Computed values

We ran ωB97M-V/SMD//B3LYP-D4 with no outer waters on the aqueous equilibrium [Hf(OH)4(H2O)2] + C6H15NO3 ⇌ [Hf(C6H12NO3)(OH)(H2O)2] + 3 H2O (ligand, in any protonation state: triethanolamine) (remark: not checked against measurements, and ωB97M-V/SMD's mean absolute error on binding constants is 9.3 log units) and found that its base-10 logarithm of the equilibrium constant at 25 °C is 9.2 and its standard Gibbs free energy of reaction at 25 °C is -52.3 kJ/mol.